Within PBEsol, GaSb (gallium antimonide) (I-4m2, No. 119) is found to have a lattice parameter a of 5.456 Å, a unit cell dimension c of 3.069 Å, a ρ_calc of 6.960 g cm⁻³, a nearest-neighbor distance averaged over all atoms of 2.834 Å, a shortest Sb–X distance (X in the first shell) of 2.834 Å and a longest Sb bond length in the first coordination shell of 3.069 Å. Experimentally, GaSb (sphalerite, F-43m) has a density of 5.619 g/cm³.
Within PBE, AsGa5N2P2 (R3m, No. 160) (uniaxial strain ε = -1% along [0001]) is found to have a lattice parameter a of 3.678 Å, a unit cell dimension c of 44.97 Å, a ρ_calc of 4.856 g cm⁻³, a nearest-neighbor distance averaged over all atoms of 2.148 Å, a shortest Ga–X distance (X in the first shell) of 1.945 Å and a longest Ga bond length in the first coordination shell of 2.448 Å.